Simulation summary

We ran r2SCAN on interstitial H in HfO2 [Pca21] and found that its metastable transition level above valence band (+1/0) is 4.60 eV and its metastable transition level above valence band (0/-1) is 1.87 eV.